Computed values

Calculations on an O atom (neighbours Ga at 1.85 Å (which has 4 O), Ga at 1.90 Å (5 O), In at 2.10 Å (6 O); 2.37 Å from the defect) at an O vacancy (charge +2; the missing O was bonded to 1 In and 2 Ga; nearest metals In at 2.3 Å, Ga at 2.5 Å, Ga at 2.9 Å, Ga at 3.1 Å and Ga at 3.3 Å) in amorphous InGaO_x (In/Ga = 1/5) (1 eV broadening, energy scale calibrated to ZnO's measured peak) with LAK with a full core hole on r²SCAN geometries (remark: such values missed their lab check; a learned potential made the glass; includes a lasting rearrangement of the glass) yield an O K-edge XAS peak position (5th of 5 peaks) of 543.2 eV. With RPBE on rescaled r²SCAN geometries, we obtain for a free-standing 0.42 nm thick (11-20) film of Pd2Al3 in P-3m1 (2 atomic layers) (remark: not checked against measurements) an energy ΔE above the bulk crystalline phase (T = 0 K) of 0.565 eV atom⁻¹ and a surface excess energy based on nominal area at 0 K of 1.17 J/m².